DFT results

Task: estimate the r2SCAN+rVV10 result for the band of the antisymmetric C-H stretch of CH3 bonded to C (5 modes per cell) at the reacting site before the step O-H* + O-Hf(NEtMe)3* → (O)2Hf(NEtMe)2* + HNEtMe (earlier: Hf(NEtMe)4 binds at O-H and loses NEtMe as HNEtMe) on amorphous SiO2 with 4.1 OH per nm² (1.5 nm² cell) (remark: such values missed their lab check in r2SCAN+rVV10; one small patch, and a learned potential made the glass).
Answer: lower end of the band's harmonic frequency range 3085 cm^-1 and ω$_{harm}$ (highest mode of the band) 3112 cm^-1

Q: What does r2SCAN+rVV10 give for the band of the antisymmetric deformation of CH3 bonded to N (4 modes per cell) at the reacting site after the step SiMe3(NMe2) → SiMe3* + NMe2* on adsorbate-free Si(100) with tilted dimers in a p(2×2) arrangement (1.2 nm² cell) (remark: the product may have lower forms)?
A: The lower end of the band's harmonic frequency range is 1448 cm^-1, the ω$_{harm}$ (highest mode of the band) is 1505 cm^-1, the band position in the harmonic approximation with the electric vector perpendicular to the surface is 1501 cm^-1 and the harmonic wavenumber for an electric field parallel to the surface is 1471 cm^-1.